Computed values

Experimentally, CdO (Fm-3m) has a formation enthalpy of -258.2 kJ/mol (monteponite). Within mBEEF, CdO (space group No. 225) (remark: doubtful: it includes the strain energy of another functional's geometry) is found to have a ΔEf of -1.17 eV/atom. Within PBEsol, the FeBi2F8 (0 0 1) surface (space group No. 12) (8.8-Å-thick slab) is found to have a largest local magnetic moment (spin contribution) of 3.477 μB. Within r²SCAN+D3(BJ), a freestanding sheet of BiSb5Se6Te3 (space group No. 8) (number of layers: 1) is found to have a conduction band minimum below the vacuum level of 4.59 eV. RhPtGe2 (space group No. 31) was studied in rev-vdW-DF2 (remark: doubtful: it includes the strain energy of another functional's geometry), where its ΔEf equals -0.45 eV/atom. A neutral Vac_{As} center in Ca2MgPAs (space group No. 36) (30 atoms per supercell) was studied in r²SCAN, where its calculated width of the largest electronic gap close to EF equals 0.617 eV and its calculated HOMO-LUMO energy gap ΔEHL equals 0.074 eV. Within optB88-vdW, CrMn2Ni (space group No. 123) (remark: doubtful) is found to have a density of electronic states g(E) within roughly 0.2 eV on either side of the Fermi level of 0.884 states/eV per atom, a ⟨vF⟩ of 2.106 10⁵ m/s, a spin polarisation near the Fermi level of -55.81 % and a largest local magnetic moment (spin contribution) of 2.387 μB. the CdInPSe (11-20) surface (space group No. 160) (6.3-Å-thick slab) was studied in EV93, where its conduction band minimum below the vacuum level equals 3.64 eV. the antifluorite Li2O (1 1 0) surface (14.6-Å-thick slab) was studied in r²SCAN, where its conduction band minimum below the vacuum level equals 1.12 eV. A neutral H_{i} center in CaPt2Zn (space group No. 12) (36 atoms per supercell) was studied in r²SCAN+SOC, where its density of electronic states g(E) within roughly 0.4 eV on either side of the Fermi level equals 0.330 states/eV per atom. Within PBEsol, a neutral Al_{In} center in InAl3N4 (space group No. 38) (relative to the pure elements, supercell of 32 atoms) is found to have an energy of formation of -3.43 eV. Within PBEsol, a neutral Vac_{Ge} center (next to 2 C) in Ge2C (space group No. 4) (24 atoms per supercell) is found to have a density of electronic states g(E) within roughly 0.4 eV on either side of the Fermi level of 0.213 states/eV per atom. Within optPBE-vdW, a Pt_{Ru} center in TaRuCu (space group No. 107) (1 out of 9) is found to have a density of electronic states g(E) within roughly 0.4 eV on either side of the Fermi level of 0.644 states/eV per atom.